Calculations on Al(CH3)2 adsorbed on (110)-oriented, Al/Co-terminated CoAl after prior adsorption of 6.6 Cl atoms per nm² (slab area 0.91 × 10⁻¹⁴ cm² per cell) with RPBE//rev-vdW-DF2 (remark: the same calculation in rev-vdW-DF2 missed its lab check on clean surfaces; an adsorbed state may be short-lived; it binds differently on the clean surface) yield a change in adsorption energy relative to the clean surface (positive = weaker binding) of 0.03 eV.
Calculations on the reaction Ni* + 2 Cl* + H2(g) → NiHCl(g) + HCl(g) at the added Ni atom (originally bonded to 4 Cl) on NiCl2(10-14) surface with one added formula unit of NiCl2 (periodic surface cell, 1.44 nm² in area) with ωB97M-V//r2SCAN+rVV10 (remark: r2SCAN+rVV10 missed its lab check on which materials etch) yield an overall reaction energy per removed atom of 2.89 eV.
With G0W0@ωB97X-D3(BJ)//ωB97X-D3(BJ), we obtain for gaseous RhI4 (name: rhodium tetraiodide) (remark: not checked against measurements) a vertical ionization energy from occupied level 19 (counted from the HOMO, degenerate levels as one) of 12.4 eV, a vertical ionization energy from occupied level 20 (counted from the HOMO, degenerate levels as one) of 12.6 eV, a vertical ionization energy from occupied level 21 (counted from the HOMO, degenerate levels as one) of 12.6 eV, a vertical ionization energy from occupied level 22 (counted from the HOMO, degenerate levels as one) of 12.9 eV, a vertical ionization energy from occupied level 23 (counted from the HOMO, degenerate levels as one) of 21.0 eV and a vertical ionization energy from occupied level 24 (counted from the HOMO, degenerate levels as one) of 21.2 eV.
Calculations on the gas-phase formation of Ta(PH2)Br4 and HBr from TaBr5 and PH3 by protonolysis with transition-state theory with Eckart tunneling on PBE0-D3(BJ)//ωB97X-D3(BJ) (remark: the same calculation in ωB97M-V missed its lab check on rates) yield a log10 rate constant (cm3 molecule-1 s-1, 100 °C, high-P limit) of -23.9, a log10 rate constant (cm3 molecule-1 s-1, 200 °C, high-P limit) of -21.7, a log10 rate constant (cm3 molecule-1 s-1, 300 °C, high-P limit) of -20.2 and a log10 rate constant (cm3 molecule-1 s-1, 400 °C, high-P limit) of -19.2.
With harmonic transition-state theory on RPBE//rev-vdW-DF2, we obtain for SiH3Cl(ads) → SiH3(ads) + Cl(ads) on NbSi2(10-12) (Si termination, Br precoverage 6.5 nm⁻²) (slab area 1.53 × 10⁻¹⁴ cm² per cell) (remark: the surface itself rearranges; only an estimate, as no saddle converged; the reactant is unbound in this method, so this means little) a log10 of the forward rate coefficient in s⁻¹ at 200 °C of -6.0, a log10 of the forward rate coefficient in s⁻¹ at 300 °C of -3.2 and a log10 of the forward rate coefficient in s⁻¹ at 400 °C of -1.1.
With RPBE//rev-vdW-DF2, we obtain for the reaction Cu(P(CH3)3)(acac)* → Cu(CH3C(O)CHC(CH2)O)(P(CH3)3)* + H* on Al-terminated θ-CuAl2(001) precovered with 21.9 Cu per nm² (1.83 nm² cell, acac: acetylacetonate) (remark: the surface itself rearranges; counts from the reactant's rearranged layer; the top may be too high, as its layer is in a higher form than the reactant's; the layer is metastable) an apparent activation energy relative to the gas-phase reactant of 0.83 eV.
Calculations on an O vacancy in amorphous In-Sn-Zn oxide (In:Sn:Zn = 1:1:1) (mean over sites, Fermi level at the conduction band minimum, against ½O2) with DFT-HSE06 (remark: a learned potential made the glass; not checked against measurements; some of its traps are shallow in r2SCAN, and may ionise in a larger cell) yield a defect formation energy, q = 0 of 3.35 eV.
With DD-PBE0 on HSE06 geometries, we obtain for Sc on Hf's site next to Ta on Hf's site in HfZrO4 in Pc (polar orthorhombic phase, Hf and Zr in alternate (001) planes, charge +1, spin 1/2, about C1 symmetry, nucleus: Zr with 7 O at 2.02 to 2.27 Å, 2.27 Å from the atom with the most spin) an e²qQ/h (⁹¹Zr) of -34.9 MHz and a Voronoi spin population of the atom of -0.009 electrons.
Calculations on I trapped at a vacancy of Al in Ni3Al in Pm-3m with DFT-r2SCAN (remark: not checked against measurements; run without spin, though r2SCAN would give the crystal moments; the lowest interstitial has a host atom off its site, which may take a high barrier to reach; in the undisturbed crystal it would dissolve less, bind to vacancies much more strongly and perhaps move faster; the small cell strains the interstitial, raising its energy) yield a log₁₀(N_vac/N_host) for a trapped I fraction of 0.5 at T = 100 °C of -86.7, a log₁₀(N_vac/N_host) for a trapped I fraction of 0.5 at T = 400 °C of -47.4 and a log₁₀(N_vac/N_host) for a trapped I fraction of 0.5 at T = 800 °C of -29.2.
With HSE06-D3(BJ)//r2SCAN+rVV10, we obtain for the reaction La(C2H5)3* → La vacancy + La(C2H5)3(g) at a top La atom (originally bonded to 8 Cl) on (10-10) LaCl3 surface (periodic surface cell, 1.96 nm² in area) (remark: not checked against measurements) an etch product desorption energy of 4.08 eV.
With DFT-r2SCAN, we obtain for Mn on Ga's site next to S on N's site in wurtzite GaN in P63mc (charge +1, Cs symmetry, local vibrational mode: the highest of 3, in a phonon gap) (remark: its lab check passed, but had no case like this) a harmonic vibrational wavenumber of 406 cm^-1 and a harmonic vibrational wavenumber after ³²S → ³⁴S isotopic substitution at the S atom of the defect of 397 cm^-1.
Calculations on a C atom (in C4FeO4; bonded to O and Fe; one of 4 alike) of the adsorbed product of the step Fe(CO)5 → Fe(CO)4* + CO on silanol-terminated SiO2 (α-cristobalite, (101) face) with 4.9 single ≡Si–OH sites per nm² (surface concentration Γ = 0.61 nm⁻²) with r2SCAN+rVV10 (remark: the product may have lower forms) yield a C-O bond distance of 1.16 Å, a C-Fe bond distance of 1.74 Å and a z − z(top heavy atom of the adsorbate-free surface) of 1.1 Å.
With rev-vdW-DF2, we obtain for an ordered monolayer of the alkene C12H7F17 (C-H* + R-CH=CH2 → C-CH2CH2R*, R = 1H,1H,2H,2H-perfluorodecyl) on diamond(111):H at full coverage (one H per topmost C atom) (packing density 2.61 molecules/nm², 1 per supercell) a tail gauche bond count of 0 per cell, an average number of molecule–surface bonds of 1 per molecule and a bond length from the molecule's C to the surface's C of 1.58 Å.
Calculations on the (B(C) + Si(C)) complex in 4H-carborundum in P63mc, hexagonal (4H polytype, charge 0, spin 1/2, on the quasi-cubic site of C and the quasi-cubic site of C, about C1 symmetry, nucleus: C with 4 Si at 1.88 to 1.89 Å, 3.11 Å from the atom with the most spin) with PBEsol on HSE06 geometries yield an A_iso(¹³C) of 17.2 MHz, a dipolar ¹³C hyperfine coupling constant T (A∥ = a_iso + 2T) of 5.04 MHz and a Voronoi spin population of the atom of 0.050 electrons.
Calculations on the (Y(Hf) + Cu(i)) complex in monoclinic hafnium(IV) oxide (charge +1, spin 1/2, about C1 symmetry, nucleus: O with 1 Cu at 1.92 Å and 3 Hf at 2.14 to 2.21 Å, 1.92 Å from the atom with the most spin) with DD-PBE0 on HSE06 geometries yield an a_iso(¹⁷O) of -39.8 MHz, a ¹⁷O dipolar hyperfine coupling T (A∥ = a_iso + 2T) of -16.8 MHz, an e²qQ/h for ¹⁷O of -3.26 MHz and a Voronoi spin population of the atom of 0.093 electrons.
With r2SCAN molecular dynamics, we obtain for one impact of a neutral 50 eV Ar atom on Si(111), with one H on each top Si atom, after 5.2 exchanges per nm² of H for F (incident along the normal, on a line that passes 1.28 Å from F 1.6 Å above the top and 1.25 Å from Si 0.1 Å below the top, slab at 0 K, depths below the host's highest atom, negative above it) (remark: one trajectory, not a mean) a PE gain (t = 0.8 fs) of -0.01 eV, a PE gain (t = 5 fs) of 0.09 eV, a PE gain (t = 9.2 fs) of 1.07 eV, a PE gain (t = 13.4 fs) of 4.99 eV, a PE gain (t = 17.8 fs) of 6.80 eV and a PE gain (t = 22.5 fs) of 3.80 eV.